Task: estimate the r²SCAN result for the copper niobium oxide CuNb13O33 (C2/m) ((100) in-plane biaxial strain of +4.5%, no out-of-plane cell relaxation).
Answer: computed VBM–CBM gap 1.03 eV

Task: estimate the PBEsol result for the magnesium ruthenium nickel carbide MgRuNi2C (P4/mmm).
Answer: computed VBM–CBM gap 0.00 eV

Q: What does HSE06 give for Chevrel-phase Mo3S4 (under 6 GPa)?
A: The computed VBM–CBM gap is 0.00 eV.
Measurements on Mo3S4 (Mo6PbS8 type, R-3) at ambient pressure find a band gap of 0 eV (a metal, no gap).

Q: What does r²SCAN give for the yttrium tantalum oxide YTaO4 (Cmc2_1)?
A: The computed VBM–CBM gap is 4.06 eV.
In the lab, YTaO4 (phase not stated) shows an optical gap of 5.2 eV (luminescence excitation spectrum).